Calculated properties

The (001) facet of orthorhombic SrZrO3 (space group No. 62) was studied in r2SCAN (remark: with the H2O and NH3 split), where its relative energy of adsorption ΔE_ad(H2O) − ΔE_ad(NH3) at a surface metal or metalloid ion equals -0.83 eV.
The (100) facet of tetragonal Sr2NiMoO6 (on: cation) was studied in r2SCAN (remark: with the H2O and NH3 split), where its relative energy of adsorption ΔE_ad(H2O) − ΔE_ad(NH3) at a surface metal or metalloid ion equals -0.90 eV.